DFT results

r²SCAN+rVV10 predicts that Zr2Pt2Se5Te3 (Pm, No. 6) (-0.8% uniaxial strain along [100]) has a calculated band gap of 0.00 eV.